1. Hg2Pb2AsP2Sb (C2, monoclinic): HSE03 mean atomic volume 29.9 Å^3/atom
2. Hf4ZnSnN2 (P-6m2): r²SCAN mean atomic volume 16.0 Å^3/atom
3. BaPt2P4 (Immm, orthorhombic): PET-OMat-S (machine-learned potential) mean atomic volume 20.3 Å^3/atom
4. TaNb5S6 (P-31m, trigonal), +3% biaxial strain in the (0001) plane: GGA-PBEsol mean atomic volume 15.7 Å^3/atom